According to r2SCAN+rVV10, chalcopyrite AlLiTe$_2$ has an incompressibility of 32 GPa.

At the DFT-r2SCAN level, Al$_3$BaSn in I4mm, no. 107 shows an incompressibility of 50 GPa.

According to DFT-r2SCAN, BaBe$_2$N$_2$ in I4/mcm, no. 140 has an incompressibility of 105 GPa.

According to r2SCAN+U+rVV10, BaY2NiO5 in Immm, #71 has an incompressibility of 148 GPa.

At the DFT-r2SCAN level, BNiRh$_2$Y in P4/mmm, no. 123 shows an incompressibility of 186 GPa.

According to DFT-r2SCAN, NaReO4 in I41/a has an incompressibility of 32 GPa.

At the DFT-r2SCAN level, SrPdCd4 in Cmcm shows an incompressibility of 50 GPa.

At the DFT-PBEsol level, Mn$_2$S$_4$Si in Pnma, no. 62 shows an incompressibility of 56 GPa.

According to r2SCAN+rVV10, Mg$_2$P$_2$Se$_6$ in C2/m, no. 12 has an incompressibility of 28 GPa.

According to DFT-r2SCAN, GeNTi$_2$ in P6$_3$/mmc, no. 194 has an incompressibility of 180 GPa.

According to DFT-r2SCAN, LaCuGa3 in P4/nmm has an incompressibility of 83 GPa.

According to r2SCAN+rVV10, Cu2Ge3O8 in C2/m has an incompressibility of 170 GPa.

According to DFT-r2SCAN, IrLa$_4$O$_7$ in C2/m, no. 12 has an incompressibility of 126 GPa.

According to DFT-r2SCAN, N$_{36}$RhW$_{18}$Zn$_{17}$ in C2/m, no. 12 has an incompressibility of 284 GPa.

At the r2SCAN+U level, Li$_3$O$_{24}$P$_5$W$_4$ in Cc, no. 9 shows an incompressibility of 66 GPa.

At the DFT-r2SCAN level, Be$_2$MgZr$_2$ in P4/mbm, no. 127 shows an incompressibility of 97 GPa.

At the DFT-r2SCAN level, Na2NiO3 in C2/m shows an incompressibility of 118 GPa.

According to DFT-r2SCAN, CaRh$_2$Sn$_4$ in Pnma, no. 62 has an incompressibility of 97 GPa.

At the DFT-r2SCAN level, GaNi$_6$Pr$_{12}$ in Im$\bar{3}$, no. 204 shows an incompressibility of 47 GPa.

According to DFT-r2SCAN, Mg$_3$O$_6$Te in R$\bar{3}$, no. 148 has an incompressibility of 137 GPa.

At the DFT (LDA) level, BiSb2Te3 in P-3m1 shows an incompressibility of 46 GPa.

According to DFT-r2SCAN, Ti3Pd5 in P4/mmm has an incompressibility of 177 GPa.

According to r2SCAN+rVV10, Ba$_2$Sb$_3$ in P2$_1$/c, no. 14 has an incompressibility of 32 GPa.

At the DFT-r2SCAN level, OPbY$_2$ in I$\bar{4}$2d, no. 122 shows an incompressibility of 69 GPa.

According to r2SCAN+rVV10, AgAlAs2In2Te2 in P-4m2 has an incompressibility of 55 GPa.

At the r2SCAN+rVV10 level, CaZrNi2As2 in P-3m1 shows an incompressibility of 112 GPa.

According to r2SCAN+rVV10, GeIn$_2$N$_4$Zn in Pc, no. 7 has an incompressibility of 164 GPa.

According to DFT-r2SCAN, GaGe$_5$HfMn$_6$ in P6mm, no. 183 has an incompressibility of 144 GPa.

At the r2SCAN+U level, Cs$_2$O$_{13}$V$_5$ in I4mm, no. 107 shows an incompressibility of 19 GPa.

At the DFT-r2SCAN level, MgRu$_2$Si in Cmcm, no. 63 shows an incompressibility of 164 GPa.

At the DFT-r2SCAN level, Al$_6$FeGa$_2$ in P$\bar{6}$2m, no. 189 shows an incompressibility of 90 GPa.

At the DFT-r2SCAN level, GeIn$_2$Se$_4$ in C2/m, no. 12 shows an incompressibility of 49 GPa.